formula, space group, system, method, remark, IP [eV], observed
calcium molybdate, -, "(001) thin film, roughly 8 angstroms thick", PBEsol, -, 7.44, -
orthorhombic calcium hydride, -, "(100) face, 14.8 Å slab", PBE+D3, -, 5.62, -
Al2GaP3, P3m1, "(11-20) face, 5.8 Å slab", PBEsol, -, 5.59, -
ordered InBr0.5I0.5, Amm2, "(010) face, 7.0 Å slab", LDA, -, 5.21, -
monoclinic zirconium dioxide, -, "(001) face, 7.8 Å slab", LDA, -, 7.47, -
ZrNCl, -, sheet, PBE0@PBE, -, 7.69, -
zinc-blende ZnO, -, "(110) face, 4.9 Å slab", PBE0@PBE, -, 7.81, ZnO (P63mc): ionisation energy = 7.82 eV (photoemission threshold)
Cd2MgS3, Imm2, "(010) face, 6.1 Å slab", HSE06@PBE, -, 6.79, -
ordered Sc0.5Al0.5N, P-6m2, "(11-20) face, 5.2 Å slab", HSE06, -, 4.18, -
ordered W0.5Mo0.5S2, Pmmn, "2D form, 3 monolayers", HSE06@PBE, -, 5.41, -
RbLaO2, R-3m, "(11-20) surface, 5.6 Å film", PBE, -, 2.81, -
bismuth oxyselenide, I4/mmm, "(101) face, 3.7 Å slab", HSEsol, -, 5.72, "Bi2O2Se (I4/mmm): ionisation energy = 5.1 eV (n-type, valence band level)"
sodium lanthanum oxide, -, "(110) thin film, thickness of about 8 Å, with substitution of the outermost La by Sm", r2SCAN, -, 3.49, -
Al2As3GaInSb, Cm, "(010) face, 4.2 Å slab", PBE0@PBE, -, 6.03, -
SrBr2, Pnma, "(100) surface, 11.5 Å film", PBEsol, -, 7.09, -
ordered Sb2Se1.5Te1.5, Cm, "2D form, 1-layer-thick film", r2SCAN+rVV10, doubtful, 5.07, -
CdS2Sn, R3m, "2D form, 1-layer-thick film", PBEsol+D3(BJ), doubtful, 6.40, -
CsCl-type cesium iodide, Pm-3m, "(110) face, 13.2 Å slab", HSE06@PBE, -, 5.61, CsI (Pm-3m): ionisation energy = 6.4 eV (photoemission threshold)
LiCuBr2, Pmn21, "(100) surface, 8.0 Å film", LDA, -, 4.75, -
BiSb5Te9, Cm, "2D form, 2 monolayers", LDA, -, 4.89, -
InSbTe3, R3m, "sheet, 1 layer", PBE+D3, doubtful, 4.82, -
2H-gallium antimonide, -, "(11-20) face, 10.8 Å slab", HSE06@PBE, -, 4.95, GaSb (F-43m): ionisation energy = 4.8 eV (photoemission threshold)
2H-WSSe, P63mc, "sheet, 2 layers", PBE+D3(BJ), doubtful, 4.31, -
MgSiAs2, -, "(11-20) film, about 10 Å thick (on the ordered crystal's own axes), with P for the outermost As", HSE06, -, 5.16, -